DFT results

| compound | symmetry | system | functional | result |
|---|---|---|---|---|
| MgBe10C4N2 | R-3m, no. 166 | - | r²SCANh | magnetic moment 0.00 μB/atom |
| GaAlSe3 | P31c, no. 159 | scheme: MBD-FI, parts: layers | HSE06+MBD-FI (on r²SCAN+rVV10's structures) | HSE06+MBD-FI exfoliation energy 16.4 meV Å⁻² |